Calculated properties

| Crystal | Space group | Case | Functional | Result |
|---|---|---|---|---|
| SrSc2HfO6 | P4/mmm | - | evGW0@r2SCAN | calculated E$_{g}$^dir 2.941 eV |
| Pb$_{3}$SeO$_{6}$ | #148 | using the Ba$_{3}$SeO$_{6}$ cell parameters | DD-r2SCANH | calculated E$_{g}$^dir 2.929 eV |
| Li$_{3}$PSSe$_{3}$ | #8 | - | LDA+U | calculated E$_{g}$^dir 2.006 eV |
| ScHTeSe | Cmc21 | - | HSE06+D3 | calculated E$_{g}$^dir 1.458 eV |
| Sn$_{2}$GeSi$_{5}$ | #38 | - | HSE06 | calculated E$_{g}$^dir 0.850 eV |
| Sr$_{2}$Si$_{3}$O$_{8}$ | #12 | - | LDA | calculated E$_{g}$^dir 3.996 eV |
| CH$_{7}$N$_{7}$O$_{4}$ | #7 | (001) plane strained biaxially by +3.6% | HSE06+D3(BJ) | calculated E$_{g}$^dir 4.044 eV |
| C$_{6}$H$_{7}$N$_{3}$O$_{3}$ | #14 | (001) plane strained biaxially by +1.6%, remaining dimensions unchanged | RS-DDH | calculated E$_{g}$^dir 5.893 eV |
| LiScSeTe | #160 | - | revM06 | calculated E$_{g}$^dir 4.075 eV |
| HfSn$_{2}$TiS$_{8}$ | #12 | (001) plane strained biaxially by +3.6%, remaining dimensions unchanged | r2SCANh | calculated E$_{g}$^dir 0.771 eV |
| TiPd$_{2}$O$_{6}$ | #162 | - | HSE06 | calculated E$_{g}$^dir 2.460 eV; Voigt–Reuss–Hill shear modulus 122.1 GPa; E$_{VRH}$ 313.4 GPa; C11 434.9 GPa; C12 176.4 GPa; C13 184.1 GPa |
| Ga$_{4}$Al$_{3}$As$_{7}$ | #146 | under 2 GPa | HSE06 | calculated E$_{g}$^dir 2.202 eV; hole eff. mass (directional harmonic avg.) 0.198 mₑ |
| Ba4AgGaO6 | Cmcm | at 20 GPa | PBEsol | calculated E$_{g}$^dir 2.045 eV |
| C2Cl4N3P | Cmcm | +0.5% biaxial strain in the (001) plane | rVV10 | calculated E$_{g}$^dir 3.513 eV |
| H6SeSBr2 | R3m | +0.5% biaxial strain in the (0001) plane | sX-LDA | calculated E$_{g}$^dir 5.109 eV |
| Li$_{5}$PSe | #123 | - | HSE12 | calculated E$_{g}$^dir 3.088 eV |
| Ag2ZnSnSTe3 | Cm | -1% biaxial strain in the (001) plane | PBE0 | calculated E$_{g}$^dir 1.072 eV |
| Rb2SrCdSb2 | P-4m2 | on the lattice of Rb2SrCdAs2 | LDA | calculated E$_{g}$^dir 0.801 eV |
| BaSiO$_{3}$ | #166 | (0001) plane strained biaxially by +0.75% | PBEsol | calculated E$_{g}$^dir 3.673 eV |
| RbAsH$_{4}$ | #5 | - | DSH | calculated E$_{g}$^dir 4.681 eV |
| Al$_{7}$PAs$_{2}$Sb$_{4}$ | #160 | under 6 GPa | PBEsol+D3 | calculated E$_{g}$^dir 0.566 eV |
| Rb$_{2}$LaReN$_{4}$ | #82 | using the K$_{2}$LaReN$_{4}$ cell parameters | optB86b-vdW | calculated E$_{g}$^dir 2.014 eV |
| Zr3Pt2S7Se3 | P3m1 | - | r2SCAN+D3(BJ) | calculated E$_{g}$^dir 0.810 eV |
| Cs$_{2}$AuAs | #63 | - | DD-r2SCANH | calculated E$_{g}$^dir 1.889 eV |